{"formula": "hexagonal CmCl3", "sg": "P6_3/m, no. 176", "xc": "DFT-r2SCAN", "C11 [GPa]": 54.4, "C12 [GPa]": 20.4, "C13 [GPa]": 38.0, "C33 [GPa]": 75.8, "C44 [GPa]": 31.8}
{"formula": "orthorhombic GeRuZr", "sg": "Ima2, no. 46", "xc": "DFT-r2SCAN", "C11 [GPa]": 293, "C12 [GPa]": 131, "C13 [GPa]": 141, "C22 [GPa]": 324, "C23 [GPa]": 127, "C33 [GPa]": 324}
{"formula": "hexagonal C2CrSc", "sg": "P6_3/mmc, no. 194", "xc": "DFT-r2SCAN", "C11 [GPa]": 345, "C12 [GPa]": 107, "C13 [GPa]": 99.0, "C33 [GPa]": 417, "C44 [GPa]": 159}
{"formula": "PtCuAl", "sg": "C2/m", "xc": "DFT-r2SCAN", "C46 [GPa]": -14.1}
{"formula": "triclinic Ba2Cu2F12Ni", "sg": "P-1, no. 2", "xc": "r2SCAN+U", "C24 [GPa]": -6.8, "C25 [GPa]": 2.9, "C26 [GPa]": -2.9, "C34 [GPa]": -6.4, "C35 [GPa]": -2.9, "C36 [GPa]": -4.7}
{"formula": "tetragonal Pd4Sb", "sg": "I4/m, no. 87", "xc": "DFT-r2SCAN", "C11 [GPa]": 212, "C12 [GPa]": 163, "C13 [GPa]": 142, "C33 [GPa]": 183, "C44 [GPa]": 37.7, "C66 [GPa]": 52.0}
{"formula": "Y3NiIr2Al3", "sg": "P-62m", "xc": "DFT-r2SCAN", "C11 [GPa]": 152, "C12 [GPa]": 91.8, "C13 [GPa]": 109, "C33 [GPa]": 154, "C44 [GPa]": 60.3}
{"formula": "monoclinic Ga4La3Sc2", "sg": "C2/m, no. 12", "xc": "DFT-r2SCAN", "C46 [GPa]": 2.9}
{"formula": "W3Mo", "sg": "P4/mmm", "xc": "DFT-r2SCAN", "C11 [GPa]": 503, "C12 [GPa]": 226, "C13 [GPa]": 196, "C33 [GPa]": 536, "C44 [GPa]": 138, "C66 [GPa]": 171}
{"formula": "Ca2Pd3Sb2", "sg": "C2/m", "xc": "DFT-r2SCAN", "C44 [GPa]": 30.3, "C55 [GPa]": 20.8, "C66 [GPa]": 16.7, "C15 [GPa]": 2.1, "C25 [GPa]": -13.4, "C35 [GPa]": 10.6}
{"formula": "Ta3Mo8", "sg": "C2/m", "xc": "DFT-r2SCAN", "C44 [GPa]": 125, "C55 [GPa]": 135, "C66 [GPa]": 121, "C15 [GPa]": 19.5, "C25 [GPa]": -29.4, "C35 [GPa]": 12.7}
{"formula": "monoclinic AgSi4Ti4", "sg": "C2/m, no. 12", "xc": "DFT-r2SCAN", "C44 [GPa]": 116, "C55 [GPa]": 79.3, "C66 [GPa]": 90.1, "C15 [GPa]": 3.4, "C25 [GPa]": -0.4, "C35 [GPa]": -0.2}
{"formula": "tetragonal AuPd9Zn2", "sg": "P4/mmm, no. 123", "xc": "DFT-r2SCAN", "C11 [GPa]": 203, "C12 [GPa]": 155, "C13 [GPa]": 160, "C33 [GPa]": 201, "C44 [GPa]": 69.9, "C66 [GPa]": 60.6}
{"formula": "orthorhombic Ag3N5O6", "sg": "Cmc2_1, no. 36", "xc": "DFT-r2SCAN", "C11 [GPa]": 71.5, "C12 [GPa]": 25.4, "C13 [GPa]": 39.0, "C22 [GPa]": 33.2, "C23 [GPa]": 36.4, "C33 [GPa]": 76.8}
{"formula": "hexagonal CCo3CuLa", "sg": "P6/mmm, no. 191", "xc": "DFT-r2SCAN", "C11 [GPa]": 273, "C12 [GPa]": 120, "C13 [GPa]": 72.7, "C33 [GPa]": 298, "C44 [GPa]": 60.2}
{"formula": "double perovskite CoO6Sr2Te", "xc": "r2SCAN+U", "C11 [GPa]": 228, "C12 [GPa]": 83.3, "C13 [GPa]": 124, "C22 [GPa]": 227, "C23 [GPa]": 94.7, "C33 [GPa]": 196}
{"formula": "Ba2SnOF6", "sg": "Cc", "xc": "DFT-r2SCAN", "C46 [GPa]": 3.5}
{"formula": "monoclinic N3Sr2Ta", "sg": "C2/c, no. 15", "xc": "DFT-r2SCAN", "C46 [GPa]": -6.0}
{"formula": "monoclinic Fe2Pt", "sg": "C2/m, no. 12", "xc": "DFT-r2SCAN", "C44 [GPa]": 47.8, "C55 [GPa]": 46.5, "C66 [GPa]": 67.2, "C15 [GPa]": 18.9, "C25 [GPa]": -1.5, "C35 [GPa]": -17.8}
{"formula": "tetragonal CeCuOS", "sg": "P4/nmm, no. 129", "xc": "DFT-r2SCAN", "C11 [GPa]": 170, "C12 [GPa]": 49.8, "C13 [GPa]": 61.2, "C33 [GPa]": 116, "C44 [GPa]": 37.0, "C66 [GPa]": 47.1}
{"formula": "orthorhombic Ag5BiY6", "sg": "Immm, no. 71", "xc": "DFT-r2SCAN", "C44 [GPa]": 26.9, "C55 [GPa]": 18.6, "C66 [GPa]": 33.8}
{"formula": "hexagonal InLa3", "sg": "P6_3/mmc, no. 194", "xc": "DFT-r2SCAN", "C11 [GPa]": 58.6, "C12 [GPa]": 30.8, "C13 [GPa]": 23.3, "C33 [GPa]": 65.0, "C44 [GPa]": 18.2}
{"formula": "orthorhombic Ag5Ca2Zn5", "sg": "Pmmm, no. 47", "xc": "DFT-r2SCAN", "C11 [GPa]": 144, "C12 [GPa]": 55.0, "C13 [GPa]": 59.0, "C22 [GPa]": 113, "C23 [GPa]": 49.9, "C33 [GPa]": 106}
{"formula": "monoclinic Se3Sr", "sg": "Pc, no. 7", "xc": "r2SCAN+rVV10", "C44 [GPa]": 20.8, "C55 [GPa]": 10.0, "C66 [GPa]": 12.3, "C15 [GPa]": -5.1, "C25 [GPa]": 1.8, "C35 [GPa]": 2.5}